Cu2CoS3 (Pmmn), +1% uniaxial strain along [001] | r²SCAN-L | density of states within about 0.4 eV of the Fermi energy: 0.666 states/eV per atom